Calculated properties

Calculations on the reaction H2* → 2 H* on Ir(211) precovered with 2.2 (MeCp) per nm² (1.82 nm² cell) with harmonic transition-state theory on rev-vdW-DF2 (remark: this method missed its lab check on clean surfaces' barriers; the barrier may be too high, as the path starts above the reactants' lowest state; the saddle is mainly another motion than the bond's breaking) yield a log10(k_rev/s⁻¹) at 300 °C, per site at unit coverages of -0.5 and a log10 of the reactive sticking probability at 300 °C, assuming no blocking by the layer of -4.8.
Calculations on the reaction MoH2(EtCp)* → MoH(EtCp)* + H* on Mo(110) with harmonic transition-state theory on RPBE//rev-vdW-DF2 (remark: an adsorbate's ring lies on the surface, and has nearly left its metal) yield a log10(k_rev/s⁻¹) at 300 °C, per site at unit coverages of 13.1.
Calculations on CpRh(COD)* -> CpRh(cyclo[CCH2CH2CHCHCH2CH2CH])* + H* on rhodium(100) (cod: 1,5-cyclooctadiene) with harmonic transition-state theory on rev-vdW-DF2 (remark: this method missed its lab check on barriers; an adsorbate's ring lies on the surface, and has nearly left its metal; only an estimate, as no saddle converged) yield a log10(k_rev/s⁻¹) at 300 °C, per site at unit coverages of -10.6.
With harmonic transition-state theory on RPBE//rev-vdW-DF2, we obtain for the reaction CH3OH* → CH3* + OH* on Ru(0001) precovered with 5.9 CH3 per nm² (1.02 nm² surface supercell) a log10(k_rev/s⁻¹) at 300 °C, per site at unit coverages of -3.3 and a log10 of the reactive sticking probability at 300 °C, assuming no blocking by the layer of -16.8.